Within HSE06 on r2SCAN geometries, a Ga atom (neighbours O at 1.83, 1.85 and 1.86 Å; H at 1.69 Å; nearest metal In at 2.97 Å; 1.69 Å from the defect) at an O vacancy holding two H (charge +2; as one H on metal and a hydroxyl; the missing O was bonded to 2 In, 1 Ga and 1 Zn; nearest metals Ga at 1.9 Å, In at 2.2 Å, In at 2.6 Å, Zn at 2.6 Å and Zn at 3.5 Å) in a-InGaZnO4 at a low density of 4.75 g/cm³ (remark: such values missed their lab check; a learned potential made the glass) is found to have a ⁷¹Ga NMR quadrupolar coupling parameter C_Q of 16.4 MHz and an EFG asymmetry parameter η of 0.20.